{"compound": "clean Mo(110) surface", "system": "surface Mo atom (bonded to H and 10 Mo, and to Si of the adsorbate; 0.1 Å above the adsorbate-free surface's top heavy atom; one of 3 alike) beside the adsorbed product of the step SiH3* → SiH2* + H* (earlier: SiH4 dissociates at its bond to H), coverage 0.89 per nm²", "method": "r²SCAN on r²SCAN+rVV10 geometries", "remark": "the product may have lower forms", "net Bader charge of the molybdenum atom in the ground state [e]": 0.15, "final-state partial charge on Mo from Bader analysis, including the charge of the core hole [e]": -0.34, "difference between the highest and lowest initial-state Mo 3d5/2 shifts of like atoms [eV]": 0.21}